rev-vdW-DF2 gives the band of the symmetric Si-O stretch of O bonded to C and Si (mixed with the motion of the slab's own bonds; the lower in wavenumber of 2 such; one mode per cell) at the reacting site after the step O-H* + SiPh(OMe)3 → O-SiPh(OMe)2* + MeOH on OH-terminated α-cristobalite SiO2(101) with 4.9 single Si-OH groups per nm² (cell area 1.6 nm²) (remark: such values missed their lab check in r2SCAN+rVV10; the product may have lower forms; less sure, as it couples to atoms that were held) a vibrational frequency in the harmonic approximation of 634 cm^-1.

rev-vdW-DF2 gives the band of the symmetric C-H stretch of CH3 bonded to N (2 modes per cell) at the reacting site after the step SiMe3(NMe2) → SiMe3* + NMe2* on clean silicon (100) surface with p(2×2) dimer buckling (cell area 1.2 nm²) (remark: the product may have lower forms) an intensity-weighted centroid of the harmonic frequencies of 2857 cm^-1.